- TaSi2 (No. 180), freestanding 0.37-nm-thick (10-10)-oriented thin film, atomic layers: 5, termination: Si on both faces, as-cut spacing to next Si layer: 0.66 Å, temperature: 300 K, transport direction: [0001]: r²SCAN (remark: not checked against measurements) width-normalised ballistic conductance for a chemical potential shift of -0.2 eV 1.72 G₀/nm, width-normalised ballistic conductance for a chemical potential shift of -0.1 eV 1.64 G₀/nm, width-normalised ballistic conductance for a chemical potential shift of +0.1 eV 2.07 G₀/nm, width-normalised ballistic conductance for a chemical potential shift of +0.2 eV 2.24 G₀/nm
- Re (No. 194), freestanding 0.89-nm-thick (0001)-oriented thin film, at 300 K, for charge transport in the [11-20] direction in a slab of 4 atomic planes: r²SCAN (remark: not checked against measurements) ballistic conductance divided by width (G_b/W) 12.5 G₀/nm, ballistic conductance normalised to cross-sectional area 1.09 ×10¹⁵ S/m², (G_bal/A)/(G_bal/A)_bulk 0.978, bulk-normalized conductivity (CRTA, same τ as bulk) 1.22
- Au (Fm-3m), free-standing 0.71 nm thick (111) film, 3 atomic layers, with 6.8 H atoms/nm² adsorbed in an ordered layer on the top face, 300 K, current along [10-1]: r²SCAN (remark: not checked against measurements; the adsorbed layer is unstable against desorbing as molecules) width-normalised ballistic conductance for a chemical potential shift of -0.2 eV 6.17 G₀/nm, width-normalised ballistic conductance for a chemical potential shift of -0.1 eV 6.54 G₀/nm, width-normalised ballistic conductance for a chemical potential shift of +0.1 eV 6.00 G₀/nm, width-normalised ballistic conductance for a chemical potential shift of +0.2 eV 6.04 G₀/nm
- HfAl3 (No. 139), freestanding 0.66-nm-thick (001)-oriented thin film, D0₂₂ structure, 3 atomic layers, Al-terminated on both faces, 300 K, current along [010]: PBEsol on rescaled r2SCAN geometries (remark: not checked against measurements) ballistic conductance divided by width (G_b/W) 5.01 G₀/nm, ballistic conductance normalised to cross-sectional area 0.585 ×10¹⁵ S/m², (G_bal/A)/(G_bal/A)_bulk 1.12, bulk-normalized conductivity (CRTA, same τ as bulk) 0.907
- IrAl3 (No. 194), freestanding 1.07-nm-thick (11-20)-oriented thin film, at 300 K, for charge transport in the [0001] direction in a slab of 5 atomic planes: PBEsol on rescaled r2SCAN geometries (remark: not checked against measurements) width-normalised ballistic conductance for a chemical potential shift of -0.2 eV 3.91 G₀/nm, width-normalised ballistic conductance for a chemical potential shift of -0.1 eV 3.61 G₀/nm, width-normalised ballistic conductance for a chemical potential shift of +0.1 eV 3.53 G₀/nm, width-normalised ballistic conductance for a chemical potential shift of +0.2 eV 3.91 G₀/nm
- W2N (No. 141), freestanding 0.38-nm-thick (101)-oriented thin film, 6 atomic layers thick, W termination on both surfaces, each cut 0.94 Å above the underlying N/W plane, T = 300 K, I ∥ [1-1-1]: r²SCAN (remark: not checked against measurements) width-normalised ballistic conductance for a chemical potential shift of -0.2 eV 4.84 G₀/nm, width-normalised ballistic conductance for a chemical potential shift of -0.1 eV 4.81 G₀/nm, width-normalised ballistic conductance for a chemical potential shift of +0.1 eV 4.71 G₀/nm, width-normalised ballistic conductance for a chemical potential shift of +0.2 eV 4.79 G₀/nm
- Ir (No. 225), freestanding 3.11-nm-thick (111)-oriented thin film, 14 atomic layers thick, top surface covered by an ordered fluorine overlayer at 7.8 atoms nm⁻², T = 300 K, current ∥ [10-1]: PBEsol + non-self-consistent spin-orbit coupling on rescaled r2SCAN geometries (remark: not checked against measurements) ballistic conductance divided by width (G_b/W) 55.6 G₀/nm, ballistic conductance normalised to cross-sectional area 1.39 ×10¹⁵ S/m², (G_bal/A)/(G_bal/A)_bulk 0.716, bulk-normalized conductivity (CRTA, same τ as bulk) 0.521, ballistic conductance normalised by that of the bare film for the same transport direction 0.821
- Al3Cu2 (No. 164), freestanding 0.43-nm-thick (10-10)-oriented thin film, 4 atomic planes, both outermost planes Al, [0001] transport at 300 K: PBEsol on rescaled r2SCAN geometries (remark: not checked against measurements) ballistic conductance divided by width (G_b/W) 4.41 G₀/nm, ballistic conductance normalised to cross-sectional area 0.803 ×10¹⁵ S/m², (G_bal/A)/(G_bal/A)_bulk 1.40, bulk-normalized conductivity (CRTA, same τ as bulk) 1.48
- Rh (No. 225), freestanding 1.14-nm-thick (100)-oriented thin film, 6 atomic layers thick, top surface covered by an ordered chlorine overlayer at 6.9 atoms nm⁻², T = 300 K, current ∥ [011]: RPBE on rescaled r2SCAN geometries (remark: not checked against measurements; functionals differ widely on its moments) width-normalised ballistic conductance for a chemical potential shift of -0.2 eV 19.6 G₀/nm, width-normalised ballistic conductance for a chemical potential shift of -0.1 eV 18.1 G₀/nm, width-normalised ballistic conductance for a chemical potential shift of +0.1 eV 19.7 G₀/nm, width-normalised ballistic conductance for a chemical potential shift of +0.2 eV 18.9 G₀/nm
- Os (P63/mmc), free-standing 1.08 nm thick (0001) film, 5 atomic layers, with 7.7 F atoms/nm² adsorbed in an ordered layer on the top face, 300 K, current along [11-20]: RPBE on rescaled r2SCAN geometries (remark: not checked against measurements) ballistic conductance divided by width (G_b/W) 15.2 G₀/nm, ballistic conductance normalised to cross-sectional area 1.08 ×10¹⁵ S/m², (G_bal/A)/(G_bal/A)_bulk 0.925, bulk-normalized conductivity (CRTA, same τ as bulk) 0.669, ballistic conductance normalised by that of the bare film for the same transport direction 0.695
- WC (P-6m2), free-standing 3.03 nm thick (10-10) film, 24 atomic layers, unlike faces with the top one C-terminated, 300 K, current along [1-210]: RPBE on rescaled r2SCAN geometries (remark: not checked against measurements; functionals differ widely on its moments) ballistic conductance divided by width (G_b/W) 17.0 G₀/nm, ballistic conductance normalised to cross-sectional area 0.433 ×10¹⁵ S/m², (G_bal/A)/(G_bal/A)_bulk 1.57, bulk-normalized conductivity (CRTA, same τ as bulk) 1.62, fraction of the ballistic conductance carried by the more conductive spin channel 50 %
- TaP (No. 109), freestanding 3.04-nm-thick (112)-oriented thin film, asymmetric slab of 28 atomic layers, Ta-terminated top surface, T = 300 K, transport along [1-10]: PBEsol + non-self-consistent spin-orbit coupling on rescaled r2SCAN geometries (remark: not checked against measurements; functionals differ widely on its moments) ballistic conductance divided by width (G_b/W) 4.19 G₀/nm, ballistic conductance normalised to cross-sectional area 0.107 ×10¹⁵ S/m², (G_bal/A)/(G_bal/A)_bulk 2.81, bulk-normalized conductivity (CRTA, same τ as bulk) 1.24
- ZrSi2 (No. 63), freestanding 1.83-nm-thick (001)-oriented thin film, at 300 K, for charge transport in the [100] direction in a slab of 10 atomic planes: r²SCAN (remark: not checked against measurements) ballistic conductance divided by width (G_b/W) 5.85 G₀/nm, ballistic conductance normalised to cross-sectional area 0.247 ×10¹⁵ S/m², (G_bal/A)/(G_bal/A)_bulk 0.746, bulk-normalized conductivity (CRTA, same τ as bulk) 0.465
- Pt2Si (I4/mmm), free-standing 1.22 nm thick (112) film, 6 atomic layers, 300 K, current along [1-10]: r²SCAN (remark: not checked against measurements) ballistic conductance divided by width (G_b/W) 6.42 G₀/nm, ballistic conductance normalised to cross-sectional area 0.407 ×10¹⁵ S/m², (G_bal/A)/(G_bal/A)_bulk 0.754, bulk-normalized conductivity (CRTA, same τ as bulk) 0.471
- CoSi (No. 198), freestanding 1.86-nm-thick (110)-oriented thin film, 36 atomic layers thick, Si termination on both surfaces, each cut 0.58 Å above the underlying Co/Si plane, T = 300 K, I ∥ [001]: PBEsol on rescaled r2SCAN geometries (remark: not checked against measurements; functionals differ widely on its moments) ballistic conductance divided by width (G_b/W) 5.19 G₀/nm, ballistic conductance normalised to cross-sectional area 0.216 ×10¹⁵ S/m², (G_bal/A)/(G_bal/A)_bulk 2.86, bulk-normalized conductivity (CRTA, same τ as bulk) 2.32, majority-spin fraction of the ballistic conductance 56 %
- Al2Pt (No. 225), freestanding 0.63-nm-thick (110)-oriented thin film, at 300 K, for charge transport in the [001] direction in a slab of 3 atomic planes: PBEsol + non-self-consistent spin-orbit coupling on rescaled r2SCAN geometries (remark: not checked against measurements) width-normalised ballistic conductance for a chemical potential shift of -0.2 eV 5.05 G₀/nm, width-normalised ballistic conductance for a chemical potential shift of -0.1 eV 5.46 G₀/nm, width-normalised ballistic conductance for a chemical potential shift of +0.1 eV 4.96 G₀/nm, width-normalised ballistic conductance for a chemical potential shift of +0.2 eV 4.39 G₀/nm
- IrSi (No. 62), freestanding 0.83-nm-thick (101)-oriented thin film, atomic layers: 12, termination: Ir on Si (both faces), unrelaxed first interlayer spacing: 0.21 Å, temperature: 300 K, current direction: [10-1]: RPBE on rescaled r2SCAN geometries (remark: not checked against measurements; functionals differ widely on its moments) width-normalised ballistic conductance for a chemical potential shift of -0.2 eV 3.62 G₀/nm, width-normalised ballistic conductance for a chemical potential shift of -0.1 eV 3.90 G₀/nm, width-normalised ballistic conductance for a chemical potential shift of +0.1 eV 3.99 G₀/nm, width-normalised ballistic conductance for a chemical potential shift of +0.2 eV 4.01 G₀/nm
- NbAs (No. 109), freestanding 2.95-nm-thick (001)-oriented thin film, 20 atomic planes, different top and bottom terminations (top: Nb), ordered array of 8.3 H adatoms per nm² on the upper surface, at 300 K, current flow in the better-conducting in-plane ⟨100⟩ direction: PBEsol on rescaled r2SCAN geometries (remark: not checked against measurements; functionals differ widely on its moments) width-normalised ballistic conductance for a chemical potential shift of -0.2 eV 13.6 G₀/nm, width-normalised ballistic conductance for a chemical potential shift of -0.1 eV 12.7 G₀/nm, width-normalised ballistic conductance for a chemical potential shift of +0.1 eV 6.04 G₀/nm, width-normalised ballistic conductance for a chemical potential shift of +0.2 eV 4.92 G₀/nm
- AlIr (No. 221), freestanding 5.08-nm-thick (110)-oriented thin film, at 300 K, for charge transport in the [001] direction in a slab of 24 atomic planes: PBEsol + non-self-consistent spin-orbit coupling on rescaled r2SCAN geometries (remark: not checked against measurements) ballistic conductance divided by width (G_b/W) 23.5 G₀/nm, ballistic conductance normalised to cross-sectional area 0.358 ×10¹⁵ S/m², (G_bal/A)/(G_bal/A)_bulk 1.10, bulk-normalized conductivity (CRTA, same τ as bulk) 0.877
- TiN (No. 225), freestanding 1.06-nm-thick (100)-oriented thin film, 5 atomic layers thick, top surface covered by an ordered fluorine overlayer at 5.6 atoms nm⁻², T = 300 K, current ∥ [001]: RPBE on rescaled r2SCAN geometries (remark: not checked against measurements) width-normalised ballistic conductance for a chemical potential shift of -0.2 eV 11.9 G₀/nm, width-normalised ballistic conductance for a chemical potential shift of -0.1 eV 12.2 G₀/nm, width-normalised ballistic conductance for a chemical potential shift of +0.1 eV 14.1 G₀/nm, width-normalised ballistic conductance for a chemical potential shift of +0.2 eV 14.5 G₀/nm
- AlOs (No. 221), freestanding 1.06-nm-thick (110)-oriented thin film, at 300 K, for charge transport in the [1-10] direction in a slab of 5 atomic planes: PBEsol on rescaled r2SCAN geometries (remark: not checked against measurements) ballistic conductance divided by width (G_b/W) 12.5 G₀/nm, ballistic conductance normalised to cross-sectional area 0.918 ×10¹⁵ S/m², (G_bal/A)/(G_bal/A)_bulk 0.670, bulk-normalized conductivity (CRTA, same τ as bulk) 0.504
- TiSi2 (No. 63), freestanding 4.96-nm-thick (010)-oriented thin film, atomic layers: 36, termination: Si on Ti (both faces), unrelaxed first interlayer spacing: 1.99 Å, temperature: 300 K, current direction: [100]: RPBE on rescaled r2SCAN geometries (remark: not checked against measurements) width-normalised ballistic conductance for a chemical potential shift of -0.2 eV 27.1 G₀/nm, width-normalised ballistic conductance for a chemical potential shift of -0.1 eV 25.9 G₀/nm, width-normalised ballistic conductance for a chemical potential shift of +0.1 eV 21.8 G₀/nm, width-normalised ballistic conductance for a chemical potential shift of +0.2 eV 22.1 G₀/nm
- Ta2N (No. 164), freestanding 0.7-nm-thick (01-11)-oriented thin film, atomic layers: 9, termination: Ta on N (both faces), unrelaxed first interlayer spacing: 0.18 Å, temperature: 300 K, current direction: [2-1-10]: PBEsol on rescaled r2SCAN geometries (remark: not checked against measurements) ballistic conductance divided by width (G_b/W) 4.36 G₀/nm, ballistic conductance normalised to cross-sectional area 0.483 ×10¹⁵ S/m², (G_bal/A)/(G_bal/A)_bulk 0.698, bulk-normalized conductivity (CRTA, same τ as bulk) 0.512
- Ni (No. 225), freestanding 0.8-nm-thick (111)-oriented thin film, at 300 K, for charge transport in the [10-1] direction in a slab of 4 atomic planes: RPBE on rescaled PBEsol geometries (remark: not checked against measurements) width-normalised ballistic conductance for a chemical potential shift of -0.2 eV 16.5 G₀/nm, width-normalised ballistic conductance for a chemical potential shift of -0.1 eV 16.8 G₀/nm, width-normalised ballistic conductance for a chemical potential shift of +0.1 eV 16.5 G₀/nm, width-normalised ballistic conductance for a chemical potential shift of +0.2 eV 16.1 G₀/nm
- Al2Au (No. 225), freestanding 1.7-nm-thick (100)-oriented thin film, 11 atomic planes, both outermost planes Al, [001] transport at 300 K: r²SCAN (remark: not checked against measurements) ballistic conductance divided by width (G_b/W) 16.5 G₀/nm, ballistic conductance normalised to cross-sectional area 0.751 ×10¹⁵ S/m², (G_bal/A)/(G_bal/A)_bulk 1.02, bulk-normalized conductivity (CRTA, same τ as bulk) 0.812
- NbP (No. 109), freestanding 0.67-nm-thick (100)-oriented thin film, 4 atomic layers thick, top surface covered by an ordered fluorine overlayer at 2.6 atoms nm⁻², T = 300 K, current ∥ [010]: RPBE on rescaled r2SCAN geometries (remark: not checked against measurements) ballistic conductance divided by width (G_b/W) 3.12 G₀/nm, ballistic conductance normalised to cross-sectional area 0.359 ×10¹⁵ S/m², (G_bal/A)/(G_bal/A)_bulk 5.79, bulk-normalized conductivity (CRTA, same τ as bulk) 3.07, ballistic conductance normalised by that of the bare film for the same transport direction 0.763
- CuAl2 (I4/mcm), free-standing 3.11 nm thick (110) film, 29 atomic layers, both faces Al-terminated and cut 1.35 Å above the next Al layer, with 4.9 H atoms/nm² adsorbed in an ordered layer on the top face, 300 K, current along [001]: PBEsol on rescaled r2SCAN geometries (remark: not checked against measurements) ballistic conductance divided by width (G_b/W) 29.8 G₀/nm, ballistic conductance normalised to cross-sectional area 0.741 ×10¹⁵ S/m², (G_bal/A)/(G_bal/A)_bulk 0.648, bulk-normalized conductivity (CRTA, same τ as bulk) 0.527, ballistic conductance normalised by that of the bare film for the same transport direction 0.818
- ScAl2 (No. 227), freestanding 0.62-nm-thick (110)-oriented thin film, 5 atomic planes, both outermost planes Al, [1-10] transport at 300 K: r²SCAN (remark: not checked against measurements; magnetic here, unlike the bulk, perhaps spuriously; functionals differ widely on its moments) width-normalised ballistic conductance for a chemical potential shift of -0.2 eV 4.47 G₀/nm, width-normalised ballistic conductance for a chemical potential shift of -0.1 eV 4.69 G₀/nm, width-normalised ballistic conductance for a chemical potential shift of +0.1 eV 4.03 G₀/nm, width-normalised ballistic conductance for a chemical potential shift of +0.2 eV 3.42 G₀/nm
- HfN (No. 225), freestanding 1.8-nm-thick (100)-oriented thin film, at 300 K, for charge transport in the [011] direction in a slab of 8 atomic planes: r²SCAN (remark: not checked against measurements) width-normalised ballistic conductance for a chemical potential shift of -0.2 eV 22.4 G₀/nm, width-normalised ballistic conductance for a chemical potential shift of -0.1 eV 22.5 G₀/nm, width-normalised ballistic conductance for a chemical potential shift of +0.1 eV 22.4 G₀/nm, width-normalised ballistic conductance for a chemical potential shift of +0.2 eV 23.2 G₀/nm
- Ti (P63/mmc), free-standing 1.11 nm thick (10-11) film, 10 atomic layers, both faces Ti-terminated and cut 0.37 Å above the next layer, 300 K, current along [11-2-3]: PBEsol on rescaled r2SCAN geometries (remark: not checked against measurements; functionals differ widely on its moments) width-normalised ballistic conductance for a chemical potential shift of -0.2 eV 4.59 G₀/nm, width-normalised ballistic conductance for a chemical potential shift of -0.1 eV 4.10 G₀/nm, width-normalised ballistic conductance for a chemical potential shift of +0.1 eV 4.21 G₀/nm, width-normalised ballistic conductance for a chemical potential shift of +0.2 eV 3.92 G₀/nm
- TaN (No. 187), freestanding 1.3-nm-thick (0001)-oriented thin film, 9 atomic layers, Ta-terminated on both sides, ordered N adlayer of 6.7 atoms/nm² on the top surface, T = 300 K, transport along [11-20]: PBEsol + non-self-consistent spin-orbit coupling on rescaled r2SCAN geometries (remark: not checked against measurements; a slightly lower magnetic state may exist) width-normalised ballistic conductance for a chemical potential shift of -0.2 eV 9.01 G₀/nm, width-normalised ballistic conductance for a chemical potential shift of -0.1 eV 8.33 G₀/nm, width-normalised ballistic conductance for a chemical potential shift of +0.1 eV 6.77 G₀/nm, width-normalised ballistic conductance for a chemical potential shift of +0.2 eV 6.51 G₀/nm
- Ag (No. 225), freestanding 0.71-nm-thick (111)-oriented thin film, 3 atomic layers thick, top surface covered by an ordered nitrogen overlayer at 6.9 atoms nm⁻², T = 300 K, current ∥ [10-1]: RPBE on rescaled r2SCAN geometries (remark: not checked against measurements) width-normalised ballistic conductance for a chemical potential shift of -0.2 eV 3.88 G₀/nm, width-normalised ballistic conductance for a chemical potential shift of -0.1 eV 3.75 G₀/nm, width-normalised ballistic conductance for a chemical potential shift of +0.1 eV 3.41 G₀/nm, width-normalised ballistic conductance for a chemical potential shift of +0.2 eV 3.52 G₀/nm